Simulation summary

formula, symmetry, functional, result
Sc5Mg4Ag, P4/mmm, r2SCAN, volume 22.5 Å³/atom
YScCu10, Pmmm, r2SCAN, states at the Fermi level 0.49 per eV per atom